Computed values

formula  symmetry  system  theory  result
GaAlHf4N2  P2/m, No. 10  -  r2SCAN  density of states within about 0.4 eV of the Fermi level 0.319 states/eV per atom; energy of mixing from Hf2GaN and Hf2AlN in the R-3m structure 5.200 meV/atom
AgAsS (001) surface  Pnma, No. 62  14.8-Å-thick slab  r2SCAN  surface energy 0.81 J/m²